{"compound": "cubic perovskite TlNiF₃", "system": "+1% biaxial strain in the (110) plane", "method": "DFT (r2SCAN)", "net spin moment [Bohr magnetons per atom]": 0.00, "measured": "unstrained TlNiF3 (6H, P63/mmc): saturation moment per atom = 0.084 μB (77 K)"}
{"compound": "Mn₃As", "space_group": "No. 223", "method": "MS-PBEl", "net spin moment [Bohr magnetons per atom]": 1.47}
{"compound": "MnPt2Co", "space_group": "I4/mmm", "method": "SevenNet-l3i5 (machine-learned potential)", "remark": "not the ground state; without LO-TO splitting", "maximum zone-center phonon frequency (no LO-TO splitting) [cm^-1]": 218}
{"compound": "LiMgIr₄Sn₄", "space_group": "No. 25", "system": "+1.5% biaxial strain in the (001) plane, other dimensions held", "method": "DFT (r2SCAN)", "theoretical Eg [eV]": 0.00}
{"compound": "Be₈HfTa₃", "space_group": "No. 69", "method": "HISS", "DOS near EF (about ±0.4 eV) [states/eV per atom]": 0.244}
{"compound": "Y₂Cr₃Al", "space_group": "No. 166", "method": "DFT (r2SCAN)", "theoretical Eg [eV]": 0.00}
{"compound": "MoRuCu", "space_group": "No. 107", "method": "DFT (r2SCAN)", "volume [Å³ per atom]": 13.7}
{"compound": "Mg₄GaSn₅", "space_group": "No. 123", "method": "DFT (r2SCAN)", "a [Å]": 3.333, "length of lattice vector c [Å]": 21.03, "density [g/cm^3]": 5.406, "average distance from each atom to its closest neighbor [Å]": 3.155}
{"compound": "Ta₃NbN₄", "space_group": "No. 44", "system": "+1% biaxial strain in the (010) plane", "method": "DFT (LDA)", "DOS near EF (about ±0.2 eV) [states/eV per atom]": 0.058}
{"compound": "MoPt₃", "space_group": "No. 221", "system": "+1.5% biaxial strain in the (001) plane, other dimensions held", "method": "MEAM (force field)", "strain energy Es [meV per atom]": 10.93, "average in-plane normal stress (+ tensile, − compressive) [GPa]": 7.488}
{"compound": "Ag2AuSb4", "space_group": "C2/m", "method": "hybrid DFT (HSE06)", "remark": "doubtful: it includes the strain energy of another functional's geometry", "heat of formation [eV/atom]": 0.12}
{"compound": "Ti2RhNiAg2Al2", "space_group": "P4mm", "method": "hybrid DFT (HSE06)", "remark": "doubtful: it includes the strain energy of another functional's geometry", "ΔE relative to the P4̄m2 configuration [meV per atom]": 53.72}
{"compound": "Rh₄PtSi₂", "space_group": "No. 166", "method": "MACE-MPA-0 (machine-learned potential)", "c44 [GPa]": 84.35, "ν (Hill average)": 0.426, "polycrystalline longitudinal sound velocity [km s⁻¹]": 4.752, "isotropic aggregate VS [km s⁻¹]": 1.708, "Debye characteristic temperature from elastic data [K]": 236.8}
{"compound": "TaW₇", "space_group": "No. 139", "method": "DFT (LDA)", "theoretical Eg [eV]": 0.00}
{"compound": "BaNiPdP₄", "space_group": "No. 119", "method": "PBEsol+DMFT", "max. long-lived d moment (PM state) [μ_B]": 0.066, "instantaneous d-shell moment (maximum over sites) [μ_B]": 0.979, "mass enhancement m*/m": 1.115}
{"compound": "Li₂BaCrO₄", "space_group": "No. 121", "system": "spins up-down-up-down", "method": "r²SCAN+SOC", "net spin moment [Bohr magnetons per atom]": 0.00}
{"compound": "Hg5ZnS2Te4", "space_group": "Cm", "system": "on the lattice of Cd5ZnS2Te4", "method": "DFT (r2SCAN)", "average distance from each atom to its closest neighbor [Å]": 2.608, "Hg-site bond length averaged over the 4 nearest neighbours [Å]": 2.742}
{"compound": "AgCu₂SbTe₄", "space_group": "No. 121", "method": "DFT (PBEsol)", "volume [Å³ per atom]": 28.7}
{"compound": "Hf₂ZrSiO₈", "space_group": "No. 35", "method": "DFT (r2SCAN)", "average electron effective mass [m₀]": 0.83}
{"compound": "Mg₃AuAg₂", "space_group": "No. 123", "method": "EAM (force field)", "c11 [GPa]": 71.28, "c12 [GPa]": 87.40, "c13 [GPa]": 76.93, "c33 [GPa]": 86.63, "c44 [GPa]": 47.93}
{"compound": "PuF3", "space_group": "P63/mmc", "system": "+1.6% uniaxial strain along [11-20]", "method": "DFT (r2SCAN)", "net spin moment [Bohr magnetons per atom]": 1.25}
{"compound": "CrSnO₂", "space_group": "No. 194", "system": "spins parallel", "method": "DFT (LDA)", "volume [Å³ per atom]": 12.8}
{"compound": "HfZrV₂Se₈", "space_group": "No. 10", "system": "at 1 GPa", "method": "OFR2", "theoretical Eg [eV]": 0.00}
{"compound": "UCo₂Ni₂In", "space_group": "No. 44", "method": "MACE-MPA-0 (machine-learned potential)", "bulk modulus K [GPa]": 149}